We ran the learned potential PET-MAD, at its own relaxed structure and not DFT's on C₃Ca₂ [C2/m] and found that its volume V after geometry optimisation with a machine-learned force field is 17.35 Å³ per atom, its formation energy ΔEf with structures relaxed and evaluated by a machine-learned interatomic potential is -0.207 eV per atom and its MLIP energy above competing phases (MLIP-relaxed structures) is 70 meV per atom.
We ran the learned potential PET-MAD, at its own relaxed structure and not DFT's on I₂O₂W [P3] and found that its volume V after geometry optimisation with a machine-learned force field is 29.59 Å³ per atom, its formation energy ΔEf with structures relaxed and evaluated by a machine-learned interatomic potential is -1.274 eV per atom and its MLIP energy above competing phases (MLIP-relaxed structures) is 66 meV per atom.
We ran the learned potential PET-MAD, at its own relaxed structure and not DFT's on N₄Sc₂W [Fd3̄m] and found that its volume V after geometry optimisation with a machine-learned force field is 12.15 Å³ per atom, its formation energy ΔEf with structures relaxed and evaluated by a machine-learned interatomic potential is -1.437 eV per atom and its MLIP energy above competing phases (MLIP-relaxed structures) is -2 meV per atom.
When AgMoO₅Sc [P2₁/c] is calculated with the learned potential PET-MAD, at its own relaxed structure and not DFT's, the volume V after geometry optimisation with a machine-learned force field is 12.94 Å³ per atom, the formation energy ΔEf with structures relaxed and evaluated by a machine-learned interatomic potential is -2.273 eV per atom and the MLIP energy above competing phases (MLIP-relaxed structures) is 59 meV per atom.
We ran the learned potential PET-OMATPES, at its own relaxed structure and not DFT's on Nb₁₀Ni₁₉Si₁₀ [P6₃/mmc] and found that its volume V after geometry optimisation with a machine-learned force field is 12.56 Å³ per atom, its formation energy ΔEf with structures relaxed and evaluated by a machine-learned interatomic potential is -0.564 eV per atom and its MLIP energy above competing phases (MLIP-relaxed structures) is 53 meV per atom.
When CSnSr [P6₃mc] is calculated with the learned potential PET-MAD, at its own relaxed structure and not DFT's, the volume V after geometry optimisation with a machine-learned force field is 21.19 Å³ per atom, the formation energy ΔEf with structures relaxed and evaluated by a machine-learned interatomic potential is 0.156 eV per atom and the MLIP energy above competing phases (MLIP-relaxed structures) is 692 meV per atom.
We ran the learned potential PET-MAD, at its own relaxed structure and not DFT's on Ta6Sn5 [Immm] and found that its volume V after geometry optimisation with a machine-learned force field is 19.81 Å³ per atom, its formation energy ΔEf with structures relaxed and evaluated by a machine-learned interatomic potential is -0.032 eV per atom and its MLIP energy above competing phases (MLIP-relaxed structures) is 26 meV per atom.
When GaNbO2 [R-3m] is calculated with the learned potential PET-MAD, at its own relaxed structure and not DFT's, the volume V after geometry optimisation with a machine-learned force field is 13.17 Å³ per atom, the formation energy ΔEf with structures relaxed and evaluated by a machine-learned interatomic potential is -1.786 eV per atom and the MLIP energy above competing phases (MLIP-relaxed structures) is 313 meV per atom.